Computed values

[r2SCAN+SOC] Na₃SeF (Pm3̄m, No. 221): valence spin splitting = 0.00 meV, valence spin splitting coefficient α = 0.00 eV Å, conduction spin splitting = 0.00 meV, conduction spin splitting coefficient α = 0.00 eV Å
[r2SCAN+SOC] Hf₃O₃N₂ (Cmcm, No. 63): valence spin splitting = 0.00 meV, valence spin splitting coefficient α = 0.00 eV Å, conduction spin splitting = 0.00 meV, conduction spin splitting coefficient α = 0.00 eV Å
[r2SCAN+SOC] RbK₂InI₄ (P2/m, No. 10): valence spin splitting = 0.00 meV, valence spin splitting coefficient α = 0.00 eV Å, conduction spin splitting = 0.00 meV, conduction spin splitting coefficient α = 0.00 eV Å
[r2SCAN+SOC] CsCuHfS3 (Cmcm): valence spin splitting = 0.00 meV, valence spin splitting coefficient α = 0.00 eV Å, conduction spin splitting = 0.00 meV, conduction spin splitting coefficient α = 0.00 eV Å
[r2SCAN+SOC] Na2Lu(CO3)(PO4) (P21/m): valence spin splitting = 0.00 meV, valence spin splitting coefficient α = 0.00 eV Å, conduction spin splitting = 0.00 meV, conduction spin splitting coefficient α = 0.00 eV Å
[r2SCAN+SOC] SbF₅ (C2/c, No. 15): valence spin splitting = 0.00 meV, valence spin splitting coefficient α = 0.00 eV Å, conduction spin splitting = 0.00 meV, conduction spin splitting coefficient α = 0.00 eV Å
[r2SCAN+SOC] Na₃PaO₄ (Cmmm, No. 65): valence spin splitting = 0.00 meV, valence spin splitting coefficient α = 0.00 eV Å, conduction spin splitting = 0.00 meV, conduction spin splitting coefficient α = 0.00 eV Å
[r2SCAN+SOC] NaAs2S3 (Cm): valence spin splitting = 1 meV, conduction spin splitting = 5 meV, conduction spin splitting coefficient α = 0.15 eV Å
[r2SCAN+SOC] Rb₂KTlCl₄ (P2/m, No. 10): valence spin splitting = 0.00 meV, valence spin splitting coefficient α = 0.00 eV Å, conduction spin splitting = 0.00 meV, conduction spin splitting coefficient α = 0.00 eV Å
[r2SCAN+SOC] C₁₃H₁₄N₂O₆S (P1̄, No. 2): valence spin splitting = 0.00 meV, valence spin splitting coefficient α = 0.00 eV Å, conduction spin splitting = 0.00 meV, conduction spin splitting coefficient α = 0.00 eV Å
[r2SCAN+SOC] Li₂HgO₂ (I4/mmm, No. 139): valence spin splitting = 0.00 meV, valence spin splitting coefficient α = 0.00 eV Å, conduction spin splitting = 0.00 meV, conduction spin splitting coefficient α = 0.00 eV Å
[r2SCAN+SOC] Bi₂Cu₂HfO₄S₂ (I4/mmm, No. 139): valence spin splitting = 0.00 meV, valence spin splitting coefficient α = 0.00 eV Å, conduction spin splitting = 0.00 meV, conduction spin splitting coefficient α = 0.00 eV Å
[r2SCAN+SOC] Tl₂HfBr₆ (R3̄, No. 148): valence spin splitting = 0.00 meV, valence spin splitting coefficient α = 0.00 eV Å, conduction split off energy = 0.16 eV, conduction spin splitting = 0.00 meV, conduction spin splitting coefficient α = 0.00 eV Å
[r2SCAN+SOC] Na4BiIn3S8 (R-3m): valence spin splitting = 0.00 meV, valence spin splitting coefficient α = 0.00 eV Å, conduction spin splitting = 0.00 meV, conduction spin splitting coefficient α = 0.00 eV Å
[r2SCAN+SOC] CaS₂ (I4/mcm, No. 140): valence spin splitting = 0.00 meV, valence spin splitting coefficient α = 0.00 eV Å, conduction spin splitting = 0.00 meV, conduction spin splitting coefficient α = 0.00 eV Å
[r2SCAN+SOC] C16H13BrO2 (P21): valence spin splitting = 3 meV, valence spin splitting coefficient α = 0.06 eV Å, conduction spin splitting = 0.00 meV
[r2SCAN+SOC] CdO (P42/mnm): valence spin splitting = 0.00 meV, valence spin splitting coefficient α = 0.00 eV Å, conduction spin splitting = 0.00 meV, conduction spin splitting coefficient α = 0.00 eV Å
[r2SCAN+SOC] AgAsP₂Se₆ (R3̄, No. 148): valence spin splitting = 0.00 meV, valence spin splitting coefficient α = 0.00 eV Å, conduction spin splitting = 0.00 meV, conduction spin splitting coefficient α = 0.00 eV Å
[r2SCAN+SOC] Ba4CaZr5O15 (P4/mmm): valence spin splitting = 0.00 meV, valence spin splitting coefficient α = 0.00 eV Å, conduction spin splitting = 0.00 meV, conduction spin splitting coefficient α = 0.00 eV Å
[r2SCAN+SOC] K₃AcSb₂O₆ (P3̄m1, No. 164): valence spin splitting = 0.00 meV, valence spin splitting coefficient α = 0.00 eV Å, conduction spin splitting = 0.00 meV, conduction spin splitting coefficient α = 0.00 eV Å
[r2SCAN+SOC] Cu₆GeMoS₈ (F4̄3m, No. 216): valence spin splitting = 4 meV, valence spin splitting coefficient α = 0.12 eV Å, conduction spin splitting = 0.00 meV
[r2SCAN+SOC] SrBiSe₃ (C2/m, No. 12): valence spin splitting = 0.00 meV, valence spin splitting coefficient α = 0.00 eV Å, conduction spin splitting = 0.00 meV, conduction spin splitting coefficient α = 0.00 eV Å
[r2SCAN+SOC] AgMoSbO6 (P-31c): valence spin splitting = 0.00 meV, valence spin splitting coefficient α = 0.00 eV Å, conduction spin splitting = 0.00 meV, conduction spin splitting coefficient α = 0.00 eV Å
[r2SCAN+SOC] Cs₃AuF₆ (P4/mnc, No. 128): valence spin splitting = 0.00 meV, valence spin splitting coefficient α = 0.00 eV Å, conduction spin splitting = 0.00 meV, conduction spin splitting coefficient α = 0.00 eV Å
[r2SCAN+SOC] C10H18Cl2N2O4Zn (C2/c): valence spin splitting = 0.00 meV, valence spin splitting coefficient α = 0.00 eV Å, conduction spin splitting = 0.00 meV, conduction spin splitting coefficient α = 0.00 eV Å
[r2SCAN+SOC] Ra3In2O5F2 (I4/mmm): valence spin splitting = 0.00 meV, valence spin splitting coefficient α = 0.00 eV Å, conduction spin splitting = 0.00 meV, conduction spin splitting coefficient α = 0.00 eV Å
[r2SCAN+SOC] PaMnH₆ (R3̄m, No. 166): valence spin splitting = 0.00 meV, valence spin splitting coefficient α = 0.00 eV Å, conduction spin splitting = 0.00 meV, conduction spin splitting coefficient α = 0.00 eV Å
[r2SCAN+SOC] CaPbBr4 (P2/m): valence spin splitting = 0.00 meV, valence spin splitting coefficient α = 0.00 eV Å, conduction spin splitting = 0.00 meV, conduction spin splitting coefficient α = 0.00 eV Å
[r2SCAN+SOC] C₁₃H₁₅Cl₂NO (P2₁, No. 4): valence spin splitting = 0.00 meV, conduction spin splitting = 0.00 meV
[r2SCAN+SOC] Ca₂RhTaO₆ (P2₁/c, No. 14): valence spin splitting = 0.00 meV, valence spin splitting coefficient α = 0.00 eV Å, conduction spin splitting = 0.00 meV, conduction spin splitting coefficient α = 0.00 eV Å
[r2SCAN+SOC] C₉H₁₄BrCl₃ (P1̄, No. 2): valence spin splitting = 0.00 meV, valence spin splitting coefficient α = 0.00 eV Å, conduction spin splitting = 0.00 meV, conduction spin splitting coefficient α = 0.00 eV Å
[r2SCAN+SOC] K₂SrCeTe₄ (P2/m, No. 10): valence spin splitting = 0.00 meV, valence spin splitting coefficient α = 0.00 eV Å, conduction spin splitting = 0.00 meV, conduction spin splitting coefficient α = 0.00 eV Å